First-principles data

Ti4V9 in R-3m by r2SCAN → nearest neighbours (V–V) 2.42 Å, nearest neighbours (Ti–Ti) 2.47 Å, nearest neighbours (Ti–V) 2.77 Å
Sr2Pt5Si4 in Fmmm by r2SCAN → nearest neighbours (Pt–Si) 2.45 Å, nearest neighbours (Sr–Si) 3.26 Å
BaHgSn2Cl8 in P-1 by r2SCAN+rVV10 → nearest neighbours (Hg–Cl) 2.33 Å, nearest neighbours (Sn–Cl) 2.58 Å, nearest neighbours (Ba–Cl) 3.01 Å
BOS in Pm by r2SCAN+rVV10 → nearest neighbours (B–O) 1.37 Å, nearest neighbours (B–S) 1.84 Å
Y4Co3Ga16 in P4/mmm by r2SCAN → nearest neighbours (Co–Ga) 2.38 Å, nearest neighbours (Ga–Ga) 2.52 Å, nearest neighbours (Y–Ga) 2.98 Å
Y2Ni4SbAs3 in P-4m2 by r2SCAN → nearest neighbours (Ni–As) 2.30 Å, nearest neighbours (Ni–Sb) 2.47 Å, nearest neighbours (Y–Ni) 3.04 Å
K2BiPaO6 in Fm-3m by r2SCAN → nearest neighbours (Bi–O) 2.11 Å, nearest neighbours (Pa–O) 2.15 Å, nearest neighbours (K–O) 3.01 Å
Cs2W2O7 in P21/c by r2SCAN → nearest neighbours (W–O) 1.77 Å, nearest neighbours (Cs–O) 2.90 Å